{"formula": "PbSi₄C₇", "sg": "P6̄", "case": "1 GPa", "xc": "HSE06@PBE", "computed band-gap energy [eV]": 0.77}
{"formula": "NiPdSi₂", "sg": "Pmm2", "case": "-2.25% [001] uniaxial strain", "xc": "PBEsol", "density of states N(E) averaged over approximately EF ± 0.4 eV [states/eV per atom]": 0.271, "elastic strain energy [meV/atom]": 5.775, "applied uniaxial stress (σ > 0 for tension) [GPa]": -6.739}
{"formula": "Ni₃PtCo₃Fe", "sg": "P4mm", "case": "+1% [001] uniaxial strain", "xc": "BLYP", "magnetic moment [μ_B/atom]": 1.26}
{"formula": "Hf3ZrS8", "sg": "Pmm2", "xc": "PBEsol", "formation energy [eV atom⁻¹]": -1.38}